DFT results

## bare Ru(0001), surface Ru atom (bonded to 9 Ru, and to F of the adsorbate; level with the adsorbate-free surface's top heavy atom; one of 8 alike) beside reacted NF3 (split into N (on Ru) and 3 × F (on Ru)), coverage 0.99 per nm²
PBEsol ΔSCF on r2SCAN+rVV10 geometries results
remark: its lab check passed, but had no case like this; other products may be lower
Ru 3d5/2 core-level binding energy relative to EF (calibrated against one experimental peak): 279.78 eV
Ru 3d5/2 binding energy shift relative to the substrate peak: -0.21 eV

## bare RuAl(110), surface Ru atom (bonded to 2 H, 6 Al and 4 Ru, and to B of the adsorbate; 0.3 Å above the adsorbate-free surface's top heavy atom) beside intact adsorbed B2H6, coverage 1.00 per nm²
PBEsol ΔSCF on r2SCAN+rVV10 geometries results
remark: its lab check passed, but had no case like this; its calibration, in a metal, may not carry over; at best metastable, as a reacted form is lower
Ru 3d5/2 core-level binding energy relative to EF (calibrated against one experimental peak): 279.14 eV